DFT results

| crystal | space group | system | theory | remark | result |
|---|---|---|---|---|---|
| Bi₂GeMnS₆ | R3 | neutral sulfur vacancy (VS) (2-fold site), 30-atom cell, from the pure elements | r²SCAN+rVV10 | not the ground state; doubtful: it includes the strain energy of another functional's geometry | formation energy E_f 0.4 eV |
| (100) Co₂Ga₂Y surface | I4/mmm | 6.0 Å film | HSE06 | - | work function 3.9 eV |
| HNSr₂ | Fd-3m | - | r2SCAN | - | bulk modulus B 47 GPa |
| Ag₅Pd₃ | Cmmm | - | MS-PBEl | - | density of electronic states g(E) within roughly 0.4 eV on either side of the Fermi level 0.442 states/eV per atom |
| Ag₂Au₃CuZn₈ | Pm | - | SG4 | - | calculated bandgap energy 0.0 eV |
| NbS₂Se₂Sn | P-3m1 | indium incorporated on the tin sublattice (InSn), 1 in 4 | optB88-vdW | - | ΔE_sub 0.0 eV |
| (110) LaNiSc₂ surface | P4/mmm | 6.9 Å film | r2SCAN | - | density of electronic states g(E) within roughly 0.2 eV on either side of the Fermi level 1.646 states/eV per atom |
| Co₂CuOPd | P4/mmm | - | r²SCAN-L | doubtful: it includes the strain energy of another functional's geometry | mixing energy relative to Pd₃CuO and Co₃CuO in the Pm-3m structure 17.80 meV atom⁻¹ |
| GaIn₅P₄Sb₂ | Cm | lead incorporated on the indium sublattice (PbIn) (site 2 of 5), 1 in 15 | HSE06 | - | calculated width of the largest electronic gap close to EF 0.221 eV; calculated occupied-unoccupied gap 0.000 eV |
| Hf₂S₁₀VZr₂ | P3m1 | chlorine incorporated on the sulfur sublattice (Cl_S) (site 2 of 10), 1 in 30 | PBEsol+DMFT | - | largest long-lived d-shell local moment in the paramagnetic state 1.357 μ_B; largest instantaneous d-electron local moment 2.102 μ_B |
| AsBaHMg | P3m1 | sulfur incorporated on the arsenic sublattice (SAs), 1 in 9 | PET-OMat-S (machine-learned potential) | - | ΔE_sub -0.7 eV |
| Mg2ScZn | P4mm | (110) surface, 8.9 Å film | LDA | doubtful | density of electronic states g(E) within roughly 0.2 eV on either side of the Fermi level 0.848 states/eV per atom |
| NbPdTa | P4/nmm | - | PBEsol | - | density of electronic states g(E) within roughly 0.2 eV on either side of the Fermi level 0.766 states/eV per atom; polycrystalline shear modulus in the Voigt-Reuss-Hill approximation 68.19 GPa; E_Hill 184.5 GPa; single-crystal elastic constant C11 282.3 GPa; single-crystal elastic constant C12 188.2 GPa; single-crystal elastic constant C13 158.7 GPa |
| B₄C₄LiNa₃ | P-6m2 | - | HSEsol | - | single-crystal elastic constant C33 227.7 GPa; single-crystal elastic constant C44 45.37 GPa; largest normal-mode wavenumber at the simulation cell's Brillouin-zone center 1144 cm^-1; VRH Poisson's ratio 0.192 |
| As₆BaSr₈ | R-3 | neutral arsenic self-interstitial (Asᵢ), 30-atom cell | PBEsol | - | largest displacement magnitude among host-lattice atoms 0.299 Å |
| Na₂NiO₄Pb | P2/m | neutral hydrogen interstitial defect (Hᵢ), 32-atom cell | HISS | - | calculated width of the largest electronic gap close to EF 1.545 eV; calculated occupied-unoccupied gap 0.648 eV; net spin magnetization integrated over the cell 9 μ_B; maximum local spin moment 1.772 μ_B |
| (010) Al₅Co₂Ni₂Ru surface | Amm2 | 6.0 Å film | vdW-DF2 | - | density of electronic states g(E) within roughly 0.2 eV on either side of the Fermi level 0.706 states/eV per atom; maximum local spin moment 0.006 μ_B |
| Hf₂MoN₃ | P-6m2 | - | r2SCAN | - | density of electronic states g(E) within roughly 0.4 eV on either side of the Fermi level 0.518 states/eV per atom |
| L21 AlCo₂Ta | - | molybdenum incorporated on the tantalum sublattice (MoTa), 1 in 8 | r2SCAN | - | ΔE_sub 1.0 eV |
| AgIr₃Sn₄Sr₂ | P-4m2 | - | mBEEF | - | density of electronic states g(E) within roughly 0.4 eV on either side of the Fermi level 0.587 states/eV per atom |
| (110) La₄Sc surface | I4/mmm | 7.7 Å film | r2SCAN | - | surface energy σ 0.8 J/m2 |
| NpO2 | Fm-3m | (110) surface, 3.8 Å film | r²SCAN+SOC | - | maximum local spin moment 2.882 μ_B; maximum absolute m_orb over all atomic sites 1.798 μ_B |
| CuGeNi₂O₆ | R3 | - | AM05 | - | magnetic moment per atom 0.2 μB per atom |
| (010) AlCaPt surface | Pbcm | 3.8 Å film | PBEsol | doubtful | work function 3.3 eV |